Computed values

1. (10-10)-oriented 180° domain wall in ZnO with the wurtzite structure, zigzag-type domain wall, IDB* configuration, strained biaxially by +2% transverse to the polar axis: r2SCAN+rVV10 mean bond length of Zn (inside a domain) 1.981 Å, mean bond length of Zn (at the wall) 1.982 Å, mean bond length of Zn (at the moving wall's transition state) 2.000 Å
2. Zn/W-substituted TiO2 with the α-PbO2 crystal structure (1 Ti-site Zn and 1 Ti-site W per 8 f.u.), most stable configuration found, fully relaxed cell, C2 symmetry: r2SCAN+rVV10 (remark: not checked against measurements; the α-PbO2-type cell's phonons weren't tested) mean bond length of Zn 2.057 Å, effective coordination number of Zn 5.5, mean bond length of Ti 1.937 Å, effective coordination number of Ti 5.4, mean bond length of W 1.900 Å, effective coordination number of W 5.7
3. (21-30)-oriented 180° domain wall in ZnSe with the wurtzite structure, IDB* domain wall, kink-to-kink distance 2½ cells, elementary step carried by the kinks already present: r2SCAN+rVV10 mean bond length of Zn (inside a domain) 2.444 Å, mean bond length of Zn (at the wall) 2.442 Å, mean bond length of Zn (at the moving wall's transition state) 2.437 Å
4. (11-20)-oriented 180° domain wall in Zn0.750Ca0.250O with the wurtzite structure, armchair IDB, one random alloy configuration, 240 sites: r2SCAN+rVV10 mean bond length of Zn (inside a domain) 1.985 Å, mean bond length of Ca (inside a domain) 2.232 Å, mean bond length of Zn (at the wall) 1.989 Å, mean bond length of Ca (at the wall) 2.272 Å
5. (10-10)-oriented 180° domain wall in Zn0.833Ca0.167O with the wurtzite structure, inversion boundary IDB* with zigzag structure, one sample of random alloy disorder on 216 sites: r2SCAN+rVV10 mean bond length of Zn (inside a domain) 1.977 Å, mean bond length of Ca (inside a domain) 2.225 Å, mean bond length of Zn (at the wall) 1.975 Å, mean bond length of Ca (at the wall) 2.247 Å